{"compound": "Cu4NbPd", "space_group": "F-43m", "system": "neutral Cu-on-Pd antisite defect, periodic cell with 24 atoms", "method": "WC", "D(E) averaged from about 0.4 eV below to about 0.4 eV above EF [states/eV per atom]": 0.545}
{"compound": "AgFr3K2Sb2", "space_group": "R-3m", "method": "HSE", "calculated width of the largest electronic gap close to EF [eV]": 1.275, "calculated E_LUMO − E_HOMO [eV]": 1.275}
{"compound": "Cd3Se2Te", "space_group": "I-4m2", "system": "neutral Te-on-Se antisite defect, periodic cell with 30 atoms", "method": "RS-DDH", "calculated width of the largest electronic gap close to EF [eV]": 1.468, "calculated E_LUMO − E_HOMO [eV]": 1.468}
{"compound": "Ba2Ga4Pd3Sn", "space_group": "C222", "system": "substitutional La on the Ba site, sublattice concentration 1/6", "method": "GGA-PBEsol", "substitution energy E_sub [eV]": -0.64}
{"compound": "Ag3GeS4", "space_group": "Pmn21", "system": "(110) surface, 10.2 Å film", "method": "r²SCAN", "valence band maximum below the vacuum level [eV]": 5.95}
{"compound": "NiO8Re2", "space_group": "P-3m1", "system": "substitutional W on the Re site, sublattice concentration 1/6", "method": "rVV10", "remark": "doubtful: the cell isn't fully relaxed", "net spin magnetisation per cell [μB]": 7, "maximum local spin moment [μB]": 1.728}
{"compound": "K2O4OsRb", "space_group": "I-4m2", "method": "r²SCAN", "lattice parameter a [Å]": 6.364, "c-axis length [Å]": 7.305, "calculated density [g/cm^3]": 4.690, "mean nearest-neighbor separation [Å]": 2.212, "shortest interatomic distance d_min [Å]": 1.835}
{"compound": "S5Se5Sn3Zr2", "space_group": "P3m1", "system": "neutral Se monovacancy (site 1 of 5), vs. pure elements, 45 atoms/cell", "method": "HSE06+D3(BJ)", "remark": "doubtful: it includes the strain energy of another functional's geometry", "defect formation energy [eV]": 1.73}